Calculated properties

crystal & symmetry & system & method & remark & result \\
\hline
amorphous In-Zn oxide (In:Zn = 1:3) & - & In atom (bonded to 5 O; 3.80 Å from the defect) at an O vacancy with one H 3.5 Å away (charge -1; as H on metal; the missing O was bonded to 1 In and 3 Zn; the metals nearest to the vacant site are Zn at 1.5 Å, Zn at 2.0 Å, Zn at 2.1 Å, In at 2.1 Å and In at 3.5 Å) & DFT-r2SCAN & not checked against measurements; a learned potential made the glass; it may ionize in a larger cell; metals trap two of the electrons, and in HSE06 such forms are almost never as stable as charge +1; without the cell's charged background, about 0.2 eV higher per unit of positive charge; with the core hole its sign may differ & initial-state In 1s binding-energy shift (relative to its element's mean in the defect-free film) 0.19 eV; initial-state In 1s binding-energy shift (relative to the same atom without the defect) -0.10 eV \\
BaF$_2$ & Fm-3m, no. 225 & fluorite-type structure, in tension along [100], other stresses relaxed & DFT-r2SCAN & past the first instability in r2SCAN & transverse strain (along [010], at 17.5% tensile strain) -4.7 %; transverse strain (along [010], at 20% tensile strain) -5.1 %; transverse strain (along [010], at 22.5% tensile strain) -5.5 %; transverse strain (along [010], at 25% tensile strain) -5.7 %; transverse strain (along [010], at 27.5% tensile strain) -5.8 %; transverse strain (along [010], at 30% tensile strain) -6.0 % \\
gaseous Ir(MeCp)2 & - & name: bis(methylcyclopentadienyl)iridium & binary-encounter-Bethe (BEB) theory on G0W0 levels//ωB97X-D3(BJ) & not checked against measurements & electron-impact ionization rate coefficient (Maxwellian electrons, kT = 2 eV) 4.8e-15 m³/s; electron-impact ionization rate coefficient (Maxwellian electrons, kT = 3 eV) 2e-14 m³/s; electron-impact ionization rate coefficient (Maxwellian electrons, kT = 5 eV) 8.4e-14 m³/s; electron-impact ionization rate coefficient (Maxwellian electrons, kT = 10 eV) 3.4e-13 m³/s \\
4H-SiC & P6$_3$mc, no. 186 & defect pair of S incorporated on the C sublattice and the Si vacancy (S$_{C}$–V$_{Si}$), on the hexagonal site of Si and the quasi-cubic site of C, net spin 1 μB at charge +1 and 2 μB at charge 0 & HISS & the spin is unsure; may be a broken-symmetry spin state & mass-weighted displacement ΔQ between the charge states (+1/0) 0.93 amu^½ Å; largest displacement of an atom between the charge states (+1/0) 0.12 Å \\
a Si vacancy near the interface of HfO2 on Si(001) & - & 1.7 Å into the Si from interface 1, the upper (001) face of Si against HfO2, at a site bonded to 4 Si & TASK & one site in one model; the defect moves or rebonds away from this site; includes a wider rearrangement of the stack; the carrier is trapped on other atoms nearby; not converged with the cell's size; the same calculation in HSE06 missed its lab check & effective correlation energy U (charge -1) -0.77 eV \\
HfO$_2$ in the monoclinic P21/c phase, Gd substituting on 12.5% of cation sites and F on 6.25% of anion sites & - & stress-free, one quasi-random Hf28Gd4O60F4 cell & DFT-r2SCAN & - & mean static permittivity (at fixed strain) 17.2; lowest principal static permittivity (at fixed strain) 14.7; middle principal static permittivity (at fixed strain) 18.0; highest principal static permittivity (at fixed strain) 19.0 \\
diamond cubic Si & Fd-3m, no. 227 & defect pair of a substitutional Au dopant and a substitutional N dopant (Au$_{Si}$–N$_{Si}$), net spin 1 μB at charge +1 and 2 μB at charge 0 & DD-r²SCAN & the spin is unsure & mass-weighted displacement ΔQ between the charge states (+1/0) 1.58 amu^½ Å; largest displacement of an atom between the charge states (+1/0) 0.09 Å \\
gallium zinc oxide (amorphous, 1 Ga per 5 Zn) & - & O atom (bonded to 4 Zn; 3.04 Å from the defect) at interstitial H (charge -1; as a hydroxyl; nearest metals Zn at 2.4 Å, Zn at 2.4 Å, Zn at 2.5 Å, Ga at 2.6 Å and Zn at 2.8 Å) & DFT-r2SCAN & such values missed their lab check; a learned potential made the glass; metals trap two of the electrons, and in HSE06 such forms are almost never as stable as charge +1 & quadrupole coupling C_Q of ¹⁷O 0.95 MHz; field-gradient asymmetry η 0.54 \\
MoCp(CO)2(NO) adsorbed on Mo(110) precovered with 9.1 CO per nm² & - & 1.75 nm² cell & RPBE//rev-vdW-DF2 & the same calculation in rev-vdW-DF2 missed its lab check on clean surfaces; an adsorbed state may be short-lived & adsorption energy (negative if bound) -1.40 eV \\
pristine β-Si$_3$N$_4$(0001) & - & C atom (in C4F5; bonded to 2 F and 2 C) of reacted octafluorocyclobutane (split into C4F5 (on N and Si) and 3 × F (on Si)), coverage 0.67 per nm² & PBEsol ΔSCF on r²SCAN+rVV10 geometries & its lab check passed, but had no case like this; the surface is metastable, as it has a lower form; other products may be lower; less sure, as electrons probably drifted into a level that the hole pulls down & core-level C 1s binding energy (from the vacuum level of the adsorbate-free surface, calibrated to one measured line) 295.16 eV \\
argutite (GeO$_2$) & - & O-vacancy-assisted migration of O-site S, path: the lowest for long-range travel within one plane, charge +2 & DFT-r2SCAN & a rival form or path lies close; not checked against measurements & lowest principal value of the saddle's elastic dipole less the ground state's orientation average (positive if it expands the crystal) -1.5 eV; middle principal value of the saddle's elastic dipole less the ground state's orientation average (positive if it expands the crystal) 6.6 eV; highest principal value of the saddle's elastic dipole less the ground state's orientation average (positive if it expands the crystal) 8.4 eV \\
monoclinic HfO$_2$ & - & defect pair of N incorporated on the O sublattice and the O vacancy (N$_{O}$–V$_{O}$), on the O site with 4 Hf neighbours at a mean 2.20 Å and the O site with 3 Hf neighbours at a mean 2.08 Å, net spin 1 μB at charge 0 and 0 μB at charge -1, in a metastable form at charge -1 & DFT-r2SCAN & the host also self-traps holes; such energies were too low in their lab check & vertical emission energy if radiative (hole capture at charge -1) 2.80 eV \\